Computed values

CoNi6Cu (P4/mmm), ε_[001] = +0.8%, uniaxial by PBEsol => magnetic moment 0.67 μB per atom
manganese selenate (Ama2) by r2SCAN+rVV10 => magnetic moment 0.50 μB per atom
CsMnSb (P4/nmm) by PBE => magnetic moment 0.00 μB per atom
CoAu2Cu (C2/m) by PBE => magnetic moment 0.43 μB per atom
CaCoNiP2 (I-4m2), +1.2% uniaxial strain along [001] by PBEsol => magnetic moment 0.16 μB per atom
V2Mo4FeNi6 (R-3m) by PBE => magnetic moment 0.00 μB per atom
CrNbN2 (P-6m2), spins antiparallel between neighbouring (10-10) planes by PBEsol (remark: doubtful) => magnetic moment 0.00 μB per atom
isoferroplatinum (FePt3), in the VPt3 lattice by PBEsol => magnetic moment 1.07 μB per atom [lab value: unstrained FePt3 (disordered, Fm-3m): saturation moment per atom = 1 μB (disordered by plastic deformation, 24.9 at.% Fe)]
Sr2RuNbO6 (P4/mmm) by LDA (remark: doubtful) => magnetic moment 0.07 μB per atom
Cu7VAs4 (C2/c) by PBE => magnetic moment 0.00 μB per atom
HfZrVSe6 (P3m1) by PBE => magnetic moment 0.21 μB per atom
Cs2LiMnC6N6 (Fm-3m) by PBE => magnetic moment 0.12 μB per atom
K2CuCl4 (P4/mmm) by HSE06 (remark: not the ground state) => magnetic moment 0.14 μB per atom
Li12Mg16Eu (I-43m) by PBE+U => magnetic moment 0.26 μB per atom
Rb2VTe3O12 (R-3m) by PBE+U => magnetic moment 0.06 μB per atom
Mn3Fe3Sn2 (P4mm) by PBE => magnetic moment 1.62 μB per atom
Ba3Ru2SnO9 (Cmmm) by r2SCAN => magnetic moment 0.29 μB per atom
FePtNi6 (Pmm2), (001) in-plane biaxial strain of -1.5% by LDA (VWN) => magnetic moment 0.85 μB per atom
dinickel germanide (P6_3/mmc), in the Pt2Ge lattice by PBE => magnetic moment 0.00 μB per atom
MnFePt2 (I-4m2) by WC => magnetic moment 0.12 μB per atom
W2V2Se3Te5 (P3m1), spins antiparallel between neighbouring (0001) planes by LAK => magnetic moment 0.00 μB per atom
BaMn4O8 (R-3m) by MS2 => magnetic moment 0.77 μB per atom
V4In2O9 (C2/m) by r2SCAN => magnetic moment 0.27 μB per atom
CuNi3 (Pm-3m), at 8 GPa by r2SCAN (remark: doubtful) => magnetic moment 0.42 μB per atom